Computed values

Q: What does DD-PBE0 on HSE06 geometries give for a Ni atom occupying an Al lattice site (Ni_Al) in AlN (net charge +1, S = 1 spin state, roughly trigonal (C_3v)) (remark: may be spin-contaminated)?
A: The combined contribution of all aluminum atoms to the net spin magnetisation is 0.06 electrons, the combined contribution of all nitrogen atoms to the net spin magnetisation is 0.32 electrons and the combined contribution of all nickel atoms to the net spin magnetisation is 1.62 electrons.